DFT results

Zr3S2Se3Te, neutral Zr vacancy (next to 1 S, 4 Se and 1 Te) in a sheet, 27-atom cell; HSE12; calculated widest band gap in the vicinity of the Fermi level 1.835 eV; calculated occupied-unoccupied gap 1.835 eV
Y3O4Cl (Cmcm); DFT-HSE06; lattice constant a 4.025 Å; lattice parameter b 11.60 Å; unit-cell parameter c 11.58 Å
Rh4Ir, (110) surface slab, ~8 Å thick ({210} of the parent cubic lattice), outermost Rh replaced by Co; mBEEF; D(E) averaged from about 0.2 eV below to about 0.2 eV above EF 1.124 states/eV per atom; spin polarisation in the vicinity of the Fermi level -3.54 %; maximum spin magnetic moment on a single atom 2.077 μ_B
K2Se5 (C2/m), (110) surface, 12.3 Å film; DFT-PBEsol; E_vac − E_VBM 3.6 eV
alpha-CdCs2I4; optB86b-vdW; calculated widest band gap in the vicinity of the Fermi level 2.778 eV; calculated occupied-unoccupied gap 2.778 eV
Na2LiScCl6 (R3); DFT-r2SCAN; calculated widest band gap in the vicinity of the Fermi level 4.478 eV; calculated occupied-unoccupied gap 4.478 eV
ReMoS4 (Pm), nanosheet, 1-layer slab; r2SCAN+D3(BJ); conduction band minimum below the vacuum level 4.4 eV
AuTlBr4 (C2/m); DFT (LDA) (remark: doubtful: it includes the strain energy of another functional's geometry); formation energy per atom -0.6 eV atom⁻¹